| Compound | Space group | Theory | Compression modulus [GPa] |
|---|---|---|---|
| Pd5Sn7 | I4mm | r²SCAN | 98 |
| Sr2PdSn | Amm2 | r²SCAN | 35 |
| Y4CuAu3 | Pmm2 | r²SCAN | 84 |
| In2Bi | P63/mmc | r2SCAN+rVV10 | 45 |